Simulation summary

## B2 AlRh
MACE-MPA-0 (machine-learned potential) results
bulk modulus: 204 GPa